Simulation summary

Calculations on TaPt8Zn2 in C2/m, No. 12 with r2SCAN yield a reflectivity for light of wavelength 450 nm of 58 %, a reflectivity for light of wavelength 550 nm of 58 %, a reflectivity for light of wavelength 633 nm of 59 % and a reflectivity for light of wavelength 650 nm of 59 %. With r2SCAN, we obtain for Sc5NiAu4 in P4/mmm, No. 123 a reflectivity for light of wavelength 450 nm of 30 %, a reflectivity for light of wavelength 550 nm of 30 %, a reflectivity for light of wavelength 633 nm of 44 % and a reflectivity for light of wavelength 650 nm of 46 %. With r2SCAN, we obtain for Ni5ZnTe in P4/mmm, No. 123 a reflectivity for light of wavelength 450 nm of 55 %, a reflectivity for light of wavelength 550 nm of 66 %, a reflectivity for light of wavelength 633 nm of 69 % and a reflectivity for light of wavelength 650 nm of 69 %. With r2SCAN, we obtain for PdAgAu2 in P4/mmm a reflectivity for light of wavelength 450 nm of 53 %, a reflectivity for light of wavelength 550 nm of 58 %, a reflectivity for light of wavelength 633 nm of 64 % and a reflectivity for light of wavelength 650 nm of 65 %. With r2SCAN, we obtain for LaYAu in P4/nmm, No. 129 a reflectivity for light of wavelength 450 nm of 50 %, a reflectivity for light of wavelength 550 nm of 58 %, a reflectivity for light of wavelength 633 nm of 59 % and a reflectivity for light of wavelength 650 nm of 58 %. With r2SCAN, we obtain for La3Pd2Al7 in R-3m a reflectivity for light of wavelength 450 nm of 61 %, a reflectivity for light of wavelength 550 nm of 58 %, a reflectivity for light of wavelength 633 nm of 59 % and a reflectivity for light of wavelength 650 nm of 58 %. With r2SCAN, we obtain for Sc2ZnSn2 in P4/mbm, No. 127 a reflectivity for light of wavelength 450 nm of 49 %, a reflectivity for light of wavelength 550 nm of 55 %, a reflectivity for light of wavelength 633 nm of 54 % and a reflectivity for light of wavelength 650 nm of 53 %. With r2SCAN, we obtain for Zn7Al5 in C2/m a reflectivity for light of wavelength 450 nm of 87 %, a reflectivity for light of wavelength 550 nm of 88 %, a reflectivity for light of wavelength 633 nm of 87 % and a reflectivity for light of wavelength 650 nm of 87 %.